Crystal, Symmetry, System, Theory, Remark, Calculated photodiode band gap [eV]
Ge31Si, I-43m, "wavelength: 940, thickness: 600, diameter: 5, bias: 1.2, gap: HSE06, bands: hse06, electron mobility: 3900, hole mobility: 1900", "HSE06, with r2SCAN's spin-orbit correction", with an input set by hand, 0.68
LaGaGeO5, P-1, -, "HSE06, with r2SCAN's spin-orbit correction", -, 5.05